Computed values

- PbAgK2Br5 (Cmc2_1): r2SCAN+rVV10 nearest neighbours (Ag–Br) 2.59 Å, nearest neighbours (Pb–Br) 2.99 Å, nearest neighbours (K–Br) 3.25 Å
- KLiNd2Mo4O16 (C2/c): r2SCAN nearest neighbours (Mo–O) 1.73 Å, nearest neighbours (Li–O) 2.01 Å, nearest neighbours (Nd–O) 2.37 Å, nearest neighbours (K–O) 2.73 Å